First-principles data

At the r2SCAN molecular dynamics level, the recoil ejection of SiCl from the surface of Cl-modified H-Si(111) (originally one H on each top Si, 0.9 Cl/nm² in place of H) (SiCl group with 3 Si–Si bonds to the solid and its Si at 2.09 Å below the outermost atom, launched as a whole with 9.622 eV along the outward normal, 1.15 nm² surface cell, T = 0 K, single trajectory) shows a magnetic moment summed over the atomic spheres of the SiCl at 9.68 fs of 0.00 Bohr magnetons, a magnetic moment summed over the atomic spheres of the SiCl at 20.16 fs of 0.00 Bohr magnetons, a magnetic moment summed over the atomic spheres of the SiCl at 33.89 fs of 0.00 Bohr magnetons, a magnetic moment summed over the atomic spheres of the SiCl at 49.26 fs of 0.17 Bohr magnetons, a magnetic moment summed over the atomic spheres of the SiCl at 69.06 fs of 0.11 Bohr magnetons and a magnetic moment summed over the atomic spheres of the SiCl at 93.26 fs of 0.22 Bohr magnetons.